Formula & Theory & CBO (Zn$_{0.375}$Cd$_{0.625}$Se relative to Hg$_{0.0625}$Zn$_{0.9375}$Te) [eV] & VBO (Hg$_{0.0625}$Zn$_{0.9375}$Te relative to Zn$_{0.375}$Cd$_{0.625}$Se) [eV] & Calculated band gap of Hg$_{0.0625}$Zn$_{0.9375}$Te [eV] & Calculated band gap of Zn$_{0.375}$Cd$_{0.625}$Se [eV] \\
\hline
interface of Hg$_x$Zn$_{1-x}$Te (x = 0.0625) with Zn$_x$Cd$_{1-x}$Se (x = 0.375), coherently strained to (001)-oriented InP & HSE06 + SOC & -1.20 & 1.00 & 1.81 & 1.62 \\